When Sc2GaN3 (Immm) is calculated with PBE, the hole mass (harmonic mean over directions) is 0.429 m_e.